When layered perovskite Li2SrTa2O7 [I4/mmm, no. 139] is calculated with MACE-MPA-0+D3(BJ) (machine-learned potential), the enthalpy of formation is -3.01 eV atom⁻¹. We ran MACE-MPA-0 (machine-learned potential) on YMnCo [Imma, no. 74] and found that its enthalpy of formation is -0.11 eV atom⁻¹. We ran SevenNet-l3i5 (machine-learned potential) on TaWMo2As2P2 [Pm, no. 6] (1 + 1 superlattice) and found that its enthalpy of formation is -0.48 eV atom⁻¹. When NbMoSe4 [P-6m2] is calculated with PBE+D3(BJ), the enthalpy of formation is -0.75 eV atom⁻¹.